DFT results

(100) tetragonal Sr2TiSnO6 surface (P4/mbm), thickness t = 5.7 Å
functional: r²SCAN
ionisation energy: 5.80 eV

(0001) rh-diindium trioxide surface, thickness t = 12.3 Å
functional: r²SCAN
ionisation energy: 6.40 eV
observed: In2O3 (Ia-3): ionisation energy 8.15 eV

trigonal Sc2Ge2S5 (P-3m1), 2D sheet, 2-layer stack
functional: r2SCAN+rVV10
ionisation energy: 6.14 eV

PbSnI6 (R3), sheet, 2 layers
functional: DFT-LDA
ionisation energy: 6.32 eV

(010) monoclinic Pb6S5Se surface (C2/m), thickness t = 12.6 Å
functional: HSE06@PBE
ionisation energy: 4.81 eV

(001) orthorhombic KNaSe surface (Pnma), thickness t = 8.8 Å
functional: GGA-PBE
ionisation energy: 3.33 eV

Bi2InSbTe6, neutral vacancy on the Te sublattice (V_Te) (next to 2 Bi and 1 In) in a sheet, simulation box of 20 atoms
functional: HSE06@PBE
remark: doubtful
ionisation energy: 5.06 eV

(11-20) rhombohedral KTiPBr surface (R3m), thickness t = 7.5 Å
functional: DFT-LDA
remark: doubtful: the cells may differ in a second way, such as a distortion that only some of them made, so their differences needn't come from the stated change
ionisation energy: 2.74 eV

trigonal LiInTe2 (lithium indium ditelluride) (P3m1), (11-20) slab, thickness t = 9.0 Å
functional: DFT-LDA
ionisation energy: 5.57 eV

(110) tetragonal silver gallium disulfide surface, thickness t = 5.9 Å
functional: HSE06@PBE
ionisation energy: 6.78 eV

GaAs (gallium monoarsenide), (110) slab, thickness t = 8.0 Å
functional: SCAN
ionisation energy: 5.18 eV
observed: ionisation energy 5.4 eV (single crystal, (110) face, cleaved surface, photoelectric yield spectra)

MgSiAs2 (magnesium silicon arsenide), (11-20)-oriented slab, about 10 Å thick, orientation given in the ordered crystal's axes, with antimony in place of the outermost arsenic
functional: GGA-PBEsol
ionisation energy: 4.63 eV

GaAlP2 (P3m1), (11-20) surface, 7.6 Å film
functional: GGA-PBEsol
ionisation energy: 5.72 eV

roquesite (copper indium disulfide), (110) slab, thickness t = 3.9 Å
functional: GGA-PBE
ionisation energy: 5.39 eV
observed: CuInS2 (I-42d): ionisation energy 5.05 eV

monoclinic Bi2Sb4Te9 (C2/m), 2D sheet, 1-layer-thick film
functional: PBE+D3(BJ)
ionisation energy: 5.02 eV

(11-20) hexagonal zinc monosulfide surface, thickness t = 7.6 Å
functional: PBEsol+D3(BJ)
ionisation energy: 6.21 eV
observed: ZnS (phase not stated): ionisation energy 7.5 eV (photothreshold)

(11-20) rhombohedral In3Ga2P2As3 surface (R3m), thickness t = 4.1 Å
functional: GGA-PBEsol
ionisation energy: 5.31 eV

(0001) alpha-quartz silicon(IV) oxide surface (P3221), thickness t = 5.5 Å
functional: HSEsol
ionisation energy: 9.55 eV
observed: SiO2 (amorphous): ionisation energy 9.4 eV

As2SSe2, sheet
functional: rSCAN
remark: doubtful
ionisation energy: 5.37 eV

(0001) α-gallium sesquioxide surface (R-3c), thickness t = 6.8 Å
functional: DFT-LDA
ionisation energy: 7.46 eV

(010) orthorhombic CaCdS2O8 surface (Amm2), thickness t = 3.5 Å
functional: revPBE+D3
ionisation energy: 6.86 eV

(100) orthorhombic TiGeO4 surface (Pmn21), thickness t = 8.7 Å
functional: HSEsol
ionisation energy: 7.68 eV

Sb2SeTe2 (R3m), sheet, 3 layers
functional: DFT-LDA
remark: doubtful
ionisation energy: 5.52 eV

Si4H, 2D sheet, Cl substituted for the outermost H atoms
functional: HSE06@PBE
ionisation energy: 6.04 eV

(11-20) trigonal In3GaN3As surface (P3m1), thickness t = 3.6 Å
functional: HSE
ionisation energy: 5.86 eV

(110) chalcopyrite CGSe surface, thickness t = 4.0 Å
functional: GGA-PBE
ionisation energy: 5.55 eV

(11-20) trigonal CaAl2Si2 surface (P-3m1), thickness t = 4.1 Å
functional: DFT-LDA
ionisation energy: 4.28 eV

(11-20) rhombohedral ordered Cd0.5Zn0.5Te surface (R3m), thickness t = 8.8 Å
functional: PBEsol+D3(BJ)
ionisation energy: 5.31 eV

(11-20) trigonal InGaPAs surface (P3m1), thickness t = 8.1 Å
functional: r²SCAN
ionisation energy: 5.45 eV

α-titanous chloride (R-3), 2D sheet, 1-layer-thick film
functional: r2SCAN+D3(BJ)
ionisation energy: 5.67 eV

SnSiP2, sheet
functional: PBE+D3(BJ)
remark: doubtful
ionisation energy: 5.48 eV

CrPS4 (C2/m), sheet, 2 layers
functional: HSE
ionisation energy: 6.63 eV